First-principles data

Task: estimate the HSE result for tetragonal HgMgSi2As4 (space group I-4).
Answer: formation energy from the elements -0.24 eV/atom

Task: estimate the MACE-MPA-0 (machine-learned potential) result for cubic InY3O (space group Pm-3m) (remark: without LO-TO splitting).
Answer: top zone-centre optical mode 316 1/cm